compound, case, method, remark, result
(111) face of TiN with a complete NH adlayer in the bulk-continuation nitrogen sites, "RuO4 adsorbed, surface cell area 0.93 nm², p = 10 Pa", transition-state theory on r2SCAN+rVV10, not checked against measurements; a structure isn't fully relaxed; includes a rearrangement of the surface, "log10(equilibrium coverage) of the molecularly adsorbed species at 250 °C, as a fraction of sites and with reactions neglected 0.0"
a-Si3N4 with an areal density of 4.3 per nm² for NH2 and 4.3 per nm² for NH, "tetrakis(dimethylamido)zirconium adsorbed, surface cell area 1.16 nm², p = 10 Pa", transition-state theory on r2SCAN+rVV10, not checked against measurements; one patch of a glass that a learned potential made; the slab has a lower form, "log10(equilibrium coverage) of the molecularly adsorbed species at 250 °C, as a fraction of sites and with reactions neglected -6.0"
amorphous SiO2 with 4.1 OH per nm², "MoCl5 adsorbed on a full inhibitor layer of 2,2,6,6-tetramethyl-3,5-heptanedione (enol) (bound by Hthd + OH* → C11H19O2* + H2O; 1.4 per nm²), less one molecule per cell,, 1.45 nm² cell, gas at 10 Pa", transition-state theory on optB88-vdW//r2SCAN+rVV10, not checked against measurements; one patch of a glass that a learned potential made; the slab has a lower form; with estimated vibrations, "log10(equilibrium coverage) of the molecularly adsorbed species at 400 °C, as a fraction of sites and with reactions neglected -3.8"
amorphous HfO2 with 6.7 OH/nm², "HfCl4 adsorbed on a full inhibitor layer of hexanethiol (bound by HexSH + OH* → C6H13S* + H2O; 4.2 per nm²), surface cell area 1.19 nm², p = 10 Pa", transition-state theory on HSE06-D3(BJ)//r2SCAN+rVV10, "not checked against measurements; one patch of a glass that a learned potential made; the adsorbed precursor has a lower state, perhaps behind a barrier; with estimated vibrations", "log10(equilibrium coverage) of the molecularly adsorbed species at 250 °C, as a fraction of sites and with reactions neglected -3.1"